Simulation summary

We ran r²SCAN on a sheet of Sn2AsPCl2 (remark: doubtful) and found that its electron affinity (EA) is 4.14 eV.
When a two-dimensional (2D) nanosheet of BN is calculated with PBE+D3, the electron affinity (EA) is 1.16 eV.
When a sheet of Ge2SSe (-2.4% biaxial strain in its plane) is calculated with PBE, the electron affinity (EA) is 3.39 eV.
We ran PBEsol on a two-dimensional (2D) nanosheet of MnI₂ (manganese iodide) (uniaxial ε = +2% along the shortest lattice translation) and found that its electron affinity (EA) is 4.21 eV.
We ran PBEsol on a two-dimensional (2D) nanosheet of WMoS₄ (tungsten molybdenum sulfide) (uniaxial ε = -1.5% along the shortest lattice translation) and found that its electron affinity (EA) is 4.00 eV.
We ran HSE06@PBE on a two-dimensional (2D) nanosheet of SnTe (tin telluride) (uniaxial ΔL/L_0 = -0.75% along the in-plane direction orthogonal to a shortest lattice vector) (remark: doubtful: the k-points may have missed a band edge, or a crossing of bands) and found that its electron affinity (EA) is 3.19 eV.
We ran PBEsol on a two-dimensional (2D) nanosheet of Mo₂Te₃S (remark: doubtful) and found that its electron affinity (EA) is 4.11 eV.
We ran SCAN on a two-dimensional (2D) nanosheet of In₂TeSe (isotropic in-plane strain of +3%) (remark: doubtful) and found that its electron affinity (EA) is 4.69 eV.
We ran HSE06 on a two-dimensional (2D) nanosheet of B₂PN and found that its electron affinity (EA) is 2.77 eV.
When a two-dimensional (2D) nanosheet of Hf₃S₅Se is calculated with PBEsol, the electron affinity (EA) is 5.15 eV.
When a sheet of AlN (-0.8% biaxial strain in its plane) is calculated with rev-vdW-DF2, the electron affinity (EA) is 2.67 eV.
We ran LDA on a two-dimensional (2D) nanosheet of GaAs (gallium arsenide) and found that its electron affinity (EA) is 5.30 eV.
We ran PBE on a sheet of Sb2S3 (+4.8% uniaxial strain along a shortest lattice vector) and found that its electron affinity (EA) is 5.51 eV.
We ran PBE on a two-dimensional (2D) nanosheet of BiSbSe₂Te (isotropic in-plane strain of +3%) and found that its electron affinity (EA) is 5.17 eV.
We ran LDA on a two-dimensional (2D) nanosheet of Bi₂Te₂Se and found that its electron affinity (EA) is 4.75 eV.
We ran WC on a sheet of WS2 (+2% biaxial strain in its plane) and found that its electron affinity (EA) is 4.17 eV.
When a two-dimensional (2D) nanosheet of Ga₂SeS (uniaxial ε = -1% along the shortest lattice translation) is calculated with PW91 (remark: doubtful), the electron affinity (EA) is 3.91 eV.
We ran RPBE on a sheet of HgGeTe2 (+1.2% biaxial strain in its plane) (remark: doubtful) and found that its electron affinity (EA) is 4.78 eV.
We ran r²SCAN on a two-dimensional (2D) nanosheet of Cu₂WS₄ (copper tungsten sulfide) and found that its electron affinity (EA) is 4.10 eV.
When a sheet of CdHgCl4 is calculated with HSE06, the electron affinity (EA) is 4.70 eV.
When a two-dimensional (2D) nanosheet of SnGeHf₂O₆ (isotropic in-plane strain of +1%) is calculated with PBE0@PBE (remark: doubtful), the electron affinity (EA) is 1.87 eV.
When a sheet of SnGeO4 is calculated with PBE (remark: doubtful), the electron affinity (EA) is 5.60 eV.
When a two-dimensional (2D) nanosheet of BAs is calculated with HSE06@PBE, the electron affinity (EA) is 3.92 eV.
We ran HSE06 on a two-dimensional (2D) nanosheet of PtAsF (remark: doubtful) and found that its electron affinity (EA) is 4.07 eV.
When a two-dimensional (2D) nanosheet of HfSnSSe₃ is calculated with r²SCAN, the electron affinity (EA) is 6.14 eV.
We ran PBEsol on a two-dimensional (2D) nanosheet of BiNbS₂Se₂ and found that its electron affinity (EA) is 5.27 eV.
When a two-dimensional (2D) nanosheet of Bi₂Sc₂Se₃TeS₂ is calculated with PBE (remark: doubtful), the electron affinity (EA) is 4.91 eV.
When a two-dimensional (2D) nanosheet of ZrPtS₂Te₂ is calculated with RPBE (remark: doubtful), the electron affinity (EA) is 4.40 eV.
When a two-dimensional (2D) nanosheet of Al₂TeSe (isotropic in-plane strain of +1%) is calculated with LDA, the electron affinity (EA) is 3.89 eV.
When a two-dimensional (2D) nanosheet of Mo₂S₃Se (isotropic in-plane strain of -1%) is calculated with revPBE (remark: doubtful), the electron affinity (EA) is 3.54 eV.
When a two-dimensional (2D) nanosheet of InGaSSe is calculated with vdW-DF-cx (remark: doubtful), the electron affinity (EA) is 4.85 eV.
When a two-dimensional (2D) nanosheet of PTeAsSe₂ (uniaxial ΔL/L_0 = +6% along the in-plane direction orthogonal to a shortest lattice vector) is calculated with PW91 (remark: doubtful), the electron affinity (EA) is 4.43 eV.